At the DFT (r2SCAN) level, AuInS2 (P42/m) (+0.5% biaxial strain in the (001) plane) (remark: doubtful: it relaxed to a cell whose proportions differ from the given one's by over 8%) shows an average electron effective mass of 0.96 mₑ.
According to v2-sregTM, TaSnSe4 (P-3m1) has a density of electronic states g(E) within roughly 0.2 eV on either side of the Fermi level of 0.366 states/eV per atom.
According to DFT (LDA), Ge₁₀SiC (Cm) (at 2 GPa) has a density of electronic states g(E) within roughly 0.4 eV on either side of the Fermi level of 0.092 states/eV per atom.
According to PET-OMAD-S (machine-learned potential), AlGa₆AsSb₆ (R3m) (at 4 GPa) has a mean atomic volume of 26 Å^3/atom.
At the r²SCAN+D3(BJ) level, Rh₈V (I4/mmm) shows a mean atomic volume of 13 Å^3/atom.
At the DFT-PBEsol level, NiLa₂O₄ (Cmce) shows a total magnetic moment per atom of 0.1 μB/atom.
At the DFT (r2SCAN) level, Rb₂SCl₄Br₂ (I4/mmm) shows a heat of formation of -1.1 eV per atom.
According to DFT-PBEsol, Al₃Co₆MoNb₂ (P4/mmm) has a mean atomic volume of 12 Å^3/atom.
According to HSE06+D3(BJ), InSbSe₂Te (P3m1) has a computed E_g^dir of 0.779 eV.
At the DFT-PBEsol level, Ca₂SrAs₂ (P3̄m1) shows a lowest zone-center optical phonon frequency (negative if imaginary) of 96.82 cm^-1.
According to DFT (LDA), Sn₂Co₄Fe₃ (P3̄m1) (on the lattice of Fe3Co4Ge2) has a density of electronic states g(E) within roughly 0.2 eV on either side of the Fermi level of 1.234 states/eV per atom, a spin polarization near the Fermi level of -64.83 % and a maximum local spin moment of 2.472 μ_B.
According to DFT (r2SCAN), LaSi₃ (Pm3̄m) has a mean atomic volume of 20 Å^3/atom.
According to mBJ, Cu2InAlO4 (P2/m) (remark: doubtful) has a directional harmonic mean hole mass ⟨1/m_h*⟩⁻¹ of 1.377 mₑ.
According to hybrid DFT (HSE06), AlMn (Pm3̄m) (+0.8% biaxial strain in the (001) plane) (remark: doubtful) has an E(ε) − E(0) of -0.115 meV per atom and an average in-plane normal stress (+ tensile, − compressive) of 0.403 GPa.
At the DFT (r2SCAN) level, Y₂La₄Ge₃Se₃ (C2/m) shows a lattice constant a of 7.483 Å, a length of lattice vector b of 12.93 Å, a unit-cell edge length c of 7.511 Å, a mass per unit volume of 5.768 g/cm³, a mean nearest-neighbor separation of 2.996 Å and a conventional unit cell angle β of 109.7 degrees.
At the DFT (LDA) level, Au₄Hf (I4/m) shows a density of electronic states g(E) within roughly 0.2 eV on either side of the Fermi level of 0.269 states/eV per atom.
At the MACE-MPA-0 (machine-learned potential) level, Al₅PBi₂Sb₂ (I4̄m2) shows a mean atomic volume of 29 Å^3/atom.
According to rVV10, C₁₀H₄Cl₅NO₂S (P1̄) (-1% uniaxial strain along [001]) (remark: without LO-TO splitting) has a top zone-centre optical mode of 3124 cm^-1.
At the PET-OMat-S (machine-learned potential) level, WYO₄ (I4₁/a) (at 9 GPa) shows a mean atomic volume of 12 Å^3/atom.
At the vdW-DF2 level, sudovikovite (PtSe₂) shows a density of electronic states g(E) within roughly 0.2 eV on either side of the Fermi level of 0.152 states/eV per atom and a ⟨v_F⟩ of 3.338 10⁵ m/s.
According to DFT-PBEsol, Ni₃PtFe₂Co₂ (I4mm) has a total magnetic moment per atom of 1.4 μB/atom.
According to WC, BiU₂N₂ (I4/mmm) has a total magnetic moment per atom of 0.6 μB/atom.
At the SevenNet-0 (machine-learned potential) level, SnMgSe₂ (P4/mmm) shows a heat of formation of -0.8 eV per atom.
At the revTPSS level, Y₃AgAs₂Te₂ (P4̄m2) (remark: doubtful: it includes the strain energy of another functional's geometry) shows a heat of formation of -0.9 eV per atom.